DFT results

## InAlO3 (space group #160)
LDA results
V/N: 11 Å3/atom